Within GGA-PBE, the neutral point defect H_i in cubic strontium titanium trioxide in No. 221 (40-atom cell) is found to have a net spin moment of the cell of 1 μB.